Ag$_2$Au$_6$GeSb in C2; DFT-PBEsol; formation energy: 0.0 eV atom⁻¹
Rh$_5$Ge in C2/m, at 6 GPa; DFT (r2SCAN); near-Fermi-level density of states (DOS, window half-width ≈ 0.2 eV): 1.077 states/eV per atom
Ca$_2$MgAg$_4$Cd$_3$ in P$\bar{4}$m2; PBEsol+D3(BJ); near-Fermi-level density of states (DOS, window half-width ≈ 0.2 eV): 0.432 states/eV per atom
Ti$_5$In$_2$ in C2/m, -2% uniaxial strain along [001]; DFT-PBEsol; near-Fermi-level density of states (DOS, window half-width ≈ 0.2 eV): 1.055 states/eV per atom; E$_{strained}$ − E$_{unstrained}$: 2.642 meV/atom; uniaxial normal stress (compression negative): -2.040 GPa
K$_2$AgF$_3$ in P$\bar{3}$m1; PET-MAD-S 1.6+D3(BJ) (machine-learned potential); elastic modulus C$_{44}$: 12.29 GPa; VRH Poisson's ratio: 0.387; longitudinal wave velocity of the polycrystalline aggregate: 3.978 km s⁻¹; speed of sound (shear waves, polycrystal): 1.707 km s⁻¹; Debye temperature from elastic constants: 223.4 K
GeSe$_2$ in Fdd2, +3.6% shear strain between [100] and [010]; hybrid DFT (HSE06); computed band gap E$_g$: 2.5 eV; vs observed: unstrained GeSe2 (amorphous): optical gap = 2.18 eV (298 K, Tauc gap)
PtPdNi2 in R-3m, spins ferromagnetic; DFT-PBEsol; net magnetization: 0.4 μB/atom
Rb$_4$MoS$_4$ in P$\bar{4}$3m; DFT-PBEsol; lattice parameter a: 6.605 Å; density: 3.261 g/cm³; average distance from each atom to its closest neighbor: 2.752 Å
WMn$_2$ in Fd$\bar{3}$m; DFT (LDA); near-Fermi-level density of states (DOS, window half-width ≈ 0.2 eV): 1.200 states/eV per atom
Si3C4 in C2/m, +4.5% shear strain between [100] and [010]; hybrid DFT (HSE06); computed band gap E$_g$: 1.3 eV
Hg$_2$Mg$_3$SSe$_4$ in R3m; DFT (r2SCAN); hole effective mass m$_h$* harmonically averaged over directions: 0.243 m_0
Ru3MoN2 in P3m1; hybrid DFT (HSE06); formation energy: 0.4 eV atom⁻¹
Fe$_3$Co$_4$ in R3; EAM (force field); bulk elastic modulus: 151 GPa
CmPt$_2$ in Fd$\bar{3}$m, at 12 GPa; DFT-PBEsol (remark: doubtful); spin polarisation in the vicinity of the Fermi level: -12.20 %
HfPt$_2$Al in Fm$\bar{3}$m; GW (G₀W₀@PBEsol); computed band gap E$_g$: 0.0 eV
BaSc2SnO6 in P4/mmm; DFT (r2SCAN); formation energy: -2.5 eV atom⁻¹
W$_2$Co$_3$Ag$_3$ in Amm2; PET-OMat-S (machine-learned potential); bulk elastic modulus: 144 GPa
SrCaPd$_2$Al$_6$ in Amm2; hybrid DFT (HSE06); formation energy: -0.6 eV atom⁻¹
In3Al2Ga2N2As5 in Cm; AK13 (remark: doubtful); hole effective mass m$_h$* harmonically averaged over directions: 0.169 m_0
SrAuGe$_3$ in I4mm; DFT-PBEsol (remark: doubtful); lattice constant c: 10.20 Å
Pt$_7$Ni in Fm$\bar{3}$m; DFT-PBEsol; elastic modulus C$_{44}$: 102.4 GPa; largest atomic spin magnetic moment: 0.904 Bohr magnetons; VRH Poisson's ratio: 0.360; longitudinal wave velocity of the polycrystalline aggregate: 4.401 km s⁻¹; speed of sound (shear waves, polycrystal): 2.059 km s⁻¹; Debye temperature from elastic constants: 282.7 K
MoFe2AuN in P4/mmm, #123; LAK (remark: doubtful); average volume per atom: 13 Å3/atom
Ta$_2$GaSe$_2$ in R$\bar{3}$m, -0.75% biaxial strain in the (0001) plane; r2SCAN+D3(BJ); lattice parameter a: 3.237 Å; lattice constant c: 31.89 Å; density: 10.15 g/cm³; average distance from each atom to its closest neighbor: 2.584 Å; minimum first-shell coordination distance d$_{min}$ of Se: 2.536 Å; longest center-to-vertex distance in the Se coordination polyhedron: 2.536 Å
FeIr$_2$ in P2$_1$/m; DFT-PBEsol; net magnetization: 0.0 μB/atom